compound & system & method & remark & ⁷¹Ga NMR quadrupolar coupling parameter C_Q [MHz] & asymmetry ηQ of the quadrupole coupling tensor \\
\hline
reduced-density amorphous InGaZnO₄ (ρ = 5.53 g cm⁻³) & Ga atom (neighbours O at 1.83, 1.88 and 1.94 Å; H at 1.56 Å; nearest metal Zn at 3.02 Å; 1.56 Å from the defect) at an O vacancy with one H 2.7 Å away (charge -1; as H on metal; the missing O was bonded to 1 Ga and 2 Zn; the metals nearest to the vacant site are Ga at 1.4 Å, Zn at 1.8 Å, Ga at 2.9 Å, Zn at 3.4 Å and Ga at 3.7 Å) & LAK on r2SCAN geometries & such values missed their lab check; a learned potential made the glass; metals trap two of the electrons, and in HSE06 such forms are almost never as stable as charge +1 & 33.3 & 0.57 \\